Computed values

With TASK on r²SCAN geometries, we obtain for R3m-phase InGaZnO$_{4}$ doped on the Ga site at Ce/(Ce + Ga) = 25 at.% (3.1×10²¹ Ce atoms/cm³) (host crystal with unmixed Ga and Zn layers at its undoped r2SCAN lattice constants, regularly spaced neutral dopants, without spin-orbit effects) (remark: not checked against measurements; dopant states pin the Fermi level, so the carrier count is an estimate) a mean energy of the third-lowest minority-spin Ce f level in the conduction band (above the valence band edge) of 6.08 eV, a bottom of the third-lowest minority-spin Ce f level in the conduction band (above the valence band edge) of 5.83 eV, a top of the third-lowest minority-spin Ce f level in the conduction band (above the valence band edge) of 6.70 eV, a filling of the third-lowest minority-spin Ce f level in the conduction band of 0.0 % and a share on Ce of the third-lowest minority-spin Ce f level in the conduction band of 47 %.